Simulation summary

At the one-shot HSE06 on r²SCAN+rVV10 orbitals and geometries level, a vacuum-separated HfO2 (101) slab containing 5 cation planes and constructed from the tetragonal structure (space group P42/nmc) (planes indexed using lattice constants 3.6, 3.6, 5.2 Å, after adsorption of 2 H2O on each face of the 45 Å² cell) (remark: not checked against measurements; it may have no barrier to the lower form; sensitive to the arrangement of H; only metastable; the k-mesh can miss a band edge) shows an electron affinity from the bulk CBM, averaged over both surfaces of 1.73 eV.

According to PBE0-D3(BJ)/SMD//B3LYP-D4 with no outer waters, the aqueous conversion of [Mn(HO2)(OH)(H2O)4] (octahedral, sextet, ligand bound by 1 O, protonated at O) to [Mn(H2O2)(OH)2(H2O)3] (octahedral, sextet, ligand bound by 1 OH, protonated at O and coordinated O) (balanced by liquid water; ligand, in any protonation state: peroxide) (remark: not checked against measurements) has a standard-state Gibbs free energy change (25 °C) of -5.1 kJ/mol.

At the r²SCAN level, an O atom (bonded to 2 In and 2 Ga; 3.70 Å from the defect) at an O vacancy holding one H (charge +1; as H on metal; the missing O was bonded to 1 In, 2 Ga and 1 Zn; nearest metals Zn at 2.0 Å, Ga at 2.2 Å, In at 2.3 Å, Zn at 3.3 Å and Ga at 3.4 Å) in InGaZnO4 (amorphous) (remark: such values missed their lab check; a learned potential made the glass; includes a lasting rearrangement of the glass) shows a ¹⁷O C_Q of -1.62 MHz and an electric field gradient asymmetry parameter of 0.73.

At the HSE level, substitutional Bi on the S site in freestanding 1T-SnS2 monolayer (remark: such sites, shapes and spins missed their lab check) shows a net atomic charge of Bi from Bader analysis, charge state +1 of 0.83 e, a net spin polarization N_↑ − N_↓ in the 0 charge state of 1 μ_B, a nearest-neighbor Bi–Sn distance in charge state 0 of 2.92 Å, a net atomic charge of Bi from Bader analysis, charge state 0 of 0.14 e, a net spin polarization N_↑ − N_↓ in the -1 charge state of 0.0 μ_B and a nearest-neighbor Bi–Sn distance in charge state -1 of 2.89 Å.